Re5 cluster adsorbed on monolayer WSe2, adsorption only, no surface reaction / DFT-PBEsol (remark: the same calculation in r2SCAN+rVV10 missed its lab check) / energy of the heaped or upright form less the flat-lying form: -2.16 eV
a 6-atom Sb cluster on bare monoclinic HfO2(-111), unreacted with the surface / rev-vdW-DF2 (remark: the same calculation in r2SCAN+rVV10 missed its lab check; a larger cell may hold a lower, longer shape; the flat form isn't level) / energy of the heaped or upright form less the flat-lying form: -1.04 eV